Crystal, Case, Functional, Remark, Result
palladium at the Σ5 (210)[001] symmetric tilt grain boundary in fcc copper, one solute atom per 0.86 nm², r²SCAN, this method missed its lab check, segregation energy from a substitutional site in bulk Cu (negative if bound) (most stable site) -0.35 eV
"interfacial P in the Cu(111)/N-TaN(0001) coincidence interface (N-terminated TaN, WC structure type)", "substituting for Cu 0.8 Å from the interface plane, one solute atom per 0.66 nm², matched at 4:3 surface cells, rotated by 30°, TaN strained by -0.6% and -0.6%", r²SCAN, "not checked against measurements; an idealized interface, with no sites tried inside the TaN", segregation energy from a substitutional site in bulk Cu (negative if bound) 0.56 eV
Mg at the coincidence interface of Cu(111) with bcc Ta(110), "one solute atom per 0.78 nm², matched at 14:10 surface cells, rotated by 10.2°, Ta strained by 3.1% and -2.7%", r²SCAN, "not checked against measurements; an idealized interface, with no sites tried inside the Ta", segregation energy from a substitutional site in bulk Cu (negative if bound) (most stable site) -0.16 eV
Hf at the coincidence-site interface formed by joining Cu(111) to Ru(0001), "substituting on the most compressed Cu site, one solute atom per 0.72 nm², matched at 13:12 surface cells, rotated by 16.1°, Ru strained by -2.7% and -2.7%", r²SCAN, "not checked against measurements; an idealized interface, with no sites tried inside the Ru", segregation energy from a substitutional site in bulk Cu (negative if bound) -0.02 eV
Co at the Cu(111)/C-terminated 3C-SiC(-1-1-1) coincidence interface, "substituting on the most compressed Cu site, one solute atom per 0.72 nm², matched at 13:9 surface cells, rotated by 13.9°, SiC strained by -1.4% and -1.4%", r²SCAN, "not checked against measurements; an idealized interface, with no sites tried inside the SiC", segregation energy from a substitutional site in bulk Cu (negative if bound) -0.10 eV
Ta at the Cu(111)/TiN(111) coincidence interface with Ti-terminated TiN, "substituting on the most compressed Cu site, one solute atom per 0.66 nm², matched at 4:3 surface cells, rotated by 30°, TiN strained by -2.4% and -2.4%", r²SCAN, "not checked against measurements; an idealized interface, with no sites tried inside the TiN", segregation energy from a substitutional site in bulk Cu (negative if bound) -0.16 eV
Al at the coincidence interface of Cu(111) with Al-terminated wurtzite AlN(0001), "substituting on the most open Cu site, one solute atom per 0.72 nm², matched at 13:9 surface cells, rotated by 13.9°, AlN strained by -2.2% and -2.2%", r²SCAN, "not checked against measurements; an idealized interface, with no sites tried inside the AlN", segregation energy from a substitutional site in bulk Cu (negative if bound) 0.12 eV
S at the coincidence interface of Cu(111) with Ta-terminated trigonal Ta2N(0001), "substituting for Cu 1.0 Å from the interface plane, one solute atom per 0.72 nm², matched at 13:9 surface cells, rotated by 13.9°, Ta2N strained by -1.2% and -1.2%", r²SCAN, "not checked against measurements; an idealized interface, with no sites tried inside the Ta2N", segregation energy from a substitutional site in bulk Cu (negative if bound) -0.54 eV
F at the coincidence interface of Cu(111) with O-terminated α-quartz SiO2(0001), "one solute atom per 0.66 nm², matched at 4:1 surface cells, rotated by 0°, SiO2 strained by 2.8% and 2.8%", GGA-PBEsol, "not checked against measurements; an idealized interface, with no sites tried inside the SiO2", segregation energy from a substitutional site in bulk Cu (negative if bound) (most stable site) -2.07 eV